DFT results

Formula	Space group	Case	Functional	Result
SiC	P42/mnm	-3% uniaxial strain along [100]	Tersoff (force field)	elastic strain energy 10.26 meV/atom; longitudinal stress in uniaxial tension (+) or compression (−) -10.30 GPa
ordered AlAs₀.₅Sb₀.₅	P3m1	+0.5% biaxial strain in the (0001) plane	r2SCAN	elastic strain energy 0.582 meV/atom; direction-averaged in-plane stress σip (positive for tension) 0.716 GPa
KSSb	P2₁/m	-	r2SCAN	ΔEf -0.80 eV atom⁻¹
Mg₆O₇Zn	R3̄m	-	PBEsol	hole conductivity effective mass (directional harmonic mean) 1.581 mₑ; VRH shear modulus G 113.2 GPa; polycrystalline Young's modulus (Hill) 276.2 GPa; second-order elastic constant C11 331.5 GPa; second-order elastic constant C12 86.41 GPa